isolated neutral N–V diatomic system, energies in the center-of-mass system, collision at zero impact parameter, lowest state found; scalar-relativistic CCSD(T) (remark: not checked against measurements); minimum interatomic separation R_min in a collision at 1 eV: 1.198 Å; minimum interatomic separation R_min in a collision at 3 eV: 1.155 Å; minimum interatomic separation R_min in a collision at 10 eV: 1.053 Å; minimum interatomic separation R_min in a collision at 30 eV: 0.905 Å; minimum interatomic separation R_min in a collision at 100 eV: 0.717 Å; minimum interatomic separation R_min in a collision at 300 eV: 0.542 Å
isolated neutral Co–Nb diatomic system, energies in the center-of-mass system, collision at zero impact parameter, lowest state found; scalar-relativistic MP2 (remark: not checked against measurements; less sure, as one determinant describes the pair poorly; far from CCSD(T), as second order isn't enough); minimum interatomic separation R_min in a collision at 1 eV: 1.433 Å; minimum interatomic separation R_min in a collision at 3 eV: 1.401 Å; minimum interatomic separation R_min in a collision at 10 eV: 1.322 Å; minimum interatomic separation R_min in a collision at 30 eV: 1.191 Å
isolated neutral Mn–Ni diatomic system, energies in the center-of-mass system, collision at zero impact parameter, lowest state found; scalar-relativistic MP2 (remark: not checked against measurements; far from CCSD(T), as second order isn't enough); minimum interatomic separation R_min in a collision at 30 eV: 1.130 Å
isolated neutral C–Cd diatomic system, energies in the center-of-mass system, collision at zero impact parameter, lowest state found; scalar-relativistic MP2 (remark: not checked against measurements); minimum interatomic separation R_min in a collision at 1000 eV: 0.4174 Å; minimum interatomic separation R_min in a collision at 3000 eV: 0.2676 Å